Computed values

Calculations on CsCuC<sub>2</sub> (P4<sub>2</sub>/mmc, No. 131) with r2SCAN+D3(BJ) yield a lowest q = 0 optical phonon frequency ν<sub>opt</sub> (minus sign if imaginary) of 28.77 cm-1, a mean clamped-ion dielectric constant of 3.581 and a long-wavelength index of refraction (isotropic average) of 1.892.

With HSE06, we obtain for YAuSSe (Cmm2, No. 35) a theoretical band gap E<sub>g</sub> of 1.14 eV.

Calculations on ZrNi<sub>2</sub>In<sub>3</sub> (P6/mmm, No. 191) with PBEsol (remark: doubtful: two programs disagree under PBEsol) yield a lowest q = 0 optical phonon frequency ν<sub>opt</sub> (minus sign if imaginary) of -69.03 cm-1.

Calculations on La<sub>2</sub>Y<sub>2</sub>PSbBi<sub>2</sub> (P2/m, No. 10) (under biaxial strain of +1.2% in the (100) plane) with LDA yield a density of electronic states g(E) within roughly 0.2 eV on either side of the Fermi level of 0.167 states/eV per atom, an E<sub>strain</sub> of 2.429 meV/atom and an avg. in-plane stress (+ = tension) of 1.105 GPa.